DFT (LDA) predicts that TiSSe (space group P6₃mc, hexagonal) has a formation energy of -1.18 eV/atom.
DFT-PBE gives LaBiLu₂O₆ (space group Pm, monoclinic) a formation energy of -2.84 eV/atom.